{"formula": "AlPN2", "case": "2D sheet, +1.6% in-plane biaxial strain", "xc": "r²SCAN", "remark": "doubtful", "orientationally averaged effective hole mass (harmonic average) [mₑ]": 1.608}
{"formula": "TiSi3O8", "sg": "P3m1", "xc": "GGA-PBE", "remark": "doubtful", "conduction-band effective mass [mₑ]": 4.18}